Computed values

Crystal, Symmetry, Functional, States at the Fermi level per eV per atom of its element (Zr 4d), States at the Fermi level per eV per atom of its element (Ni 3d), States at the Fermi level per eV per atom of its element (Cu 3d)
ZrNiCu, Cmcm, r²SCAN, 0.72, 0.32, 0.13